First-principles data

When wadeite-type K$_{2}$Si$_{4}$O$_{9}$(10$\bar{1}$0) is calculated with DFT (r2SCAN), the surface energy γ is 1.50 J m⁻².

We ran DFT (r2SCAN) on the (103) surface of tetragonal LaOF (P4/nmm) and found that its surface energy γ is 0.82 J m⁻².

We ran DFT (r2SCAN) on Al$_{2}$Cu$_{2}$Pt$_{5}$Rh(115) (Amm2) and found that its surface energy γ is 1.75 J m⁻².

We ran DFT (r2SCAN) on the (010) surface of K2La(NO3)5·2H2O (Fdd2) and found that its surface energy γ is 0.25 J m⁻².

We ran DFT (r2SCAN) on Ni$_{9}$BC$_{4}$N(0001) (P3m1) and found that its surface energy γ is 0.06 J m⁻².

When the (110) surface of ScP (F-43m) is calculated with r2SCAN+rVV10, the surface energy γ is 1.06 J m⁻².

We ran DFT (r2SCAN) on Ta$_{2}$BeBi$_{2}$O$_{9}$(100) (Cc) and found that its surface energy γ is 0.65 J m⁻².

We ran DFT (r2SCAN) on Al$_{4}$Zn$_{3}$Ba$_{4}$Si$_{16}$(111) (P$\bar{4}$3n) and found that its surface energy γ is 0.82 J m⁻².

We ran DFT (r2SCAN) on SnInScBa$_{2}$O$_{3}$(101) (P4/nmm) and found that its surface energy γ is 0.56 J m⁻².

We ran r2SCAN+rVV10 on the (101) surface of Al2SiTe (I-42d) (remark: may be polar) and found that its surface energy γ is 0.94 J m⁻².

We ran r2SCAN+rVV10 on the (110) surface of InAl3Sb4 (I-42m) and found that its surface energy γ is 0.70 J m⁻².

When the (001) surface of Y2IrGe6 (Cmce) is calculated with DFT (r2SCAN), the surface energy γ is 1.20 J m⁻².

When the (2-10) surface of Na23AuSi12O36 (P1) is calculated with DFT (r2SCAN) (remark: may be polar), the surface energy γ is 0.60 J m⁻².

When Mo$_{3}$KSe$_{3}$(11$\bar{2}$0) (P6$_{3}$/m) is calculated with r2SCAN+rVV10, the surface energy γ is 0.39 J m⁻².

We ran DFT (r2SCAN) on the (110) surface of Ni2CuSi (Fm-3m) (no spin) and found that its surface energy γ is 1.74 J m⁻².

We ran DFT (r2SCAN) on beta-B$_{2}$O$_{3}$(010) (Cmc2$_{1}$) and found that its surface energy γ is 0.63 J m⁻². Experimentally, B2O3 (phase not stated) has a mean surface energy of 0.096 J/m² (solid).

We ran DFT (r2SCAN) on the (110) surface of MgPt2Al (Fm-3m) and found that its surface energy γ is 1.17 J m⁻².

When InBiSr$_{2}$S$_{5}$(113) (Cmc2$_{1}$) is calculated with r2SCAN+rVV10, the surface energy γ is 0.70 J m⁻².

We ran r2SCAN+rVV10 on the (10-15) surface of K2Ag (P63/mmc) and found that its surface energy γ is 0.10 J m⁻².

We ran DFT (r2SCAN) on the (010) surface of Rb2CaZn2Si2H10 (P-1) and found that its surface energy γ is 0.20 J m⁻².

We ran DFT (r2SCAN) on the (10-1) surface of Zn7Sn(SH)8Cl8 (P1) (remark: perhaps lowered by a distortion) and found that its surface energy γ is 0.24 J m⁻².

When ordered Cs$_{2.25}$K$_{0.75}$B$_{6}$O$_{10}$Br(02$\bar{2}$1) (R3m) is calculated with DFT (r2SCAN), the surface energy γ is 0.41 J m⁻².

When AlNH$_{3}$PO$_{4}$(01$\bar{1}$2) (P3) is calculated with r2SCAN+rVV10, the surface energy γ is 0.90 J m⁻².

We ran r2SCAN+rVV10 on Al$_{2}$BaTe$_{4}$(100) (Fddd) and found that its surface energy γ is 0.45 J m⁻².